Computed values

At the HSE06 level, Ti$_3$MoAl$_2$C$_2$ (space group #156) (remark: without LO-TO splitting) shows a top zone-centre optical mode of 693 1/cm.
At the MACE-MPA-0 (machine-learned potential) level, MgAl$_2$Se$_4$ spinel (remark: without LO-TO splitting) shows a top zone-centre optical mode of 358 1/cm.
According to SevenNet-l3i5 (machine-learned potential), Rh$_4$Sn$_3$Pb$_5$ (space group #215) ([110] axis strained uniaxially by -1.2%) (remark: without LO-TO splitting) has a top zone-centre optical mode of 126 1/cm.
At the rVV10 level, LiO2Cl (space group Cmcm) (remark: without LO-TO splitting) shows a top zone-centre optical mode of 772 1/cm.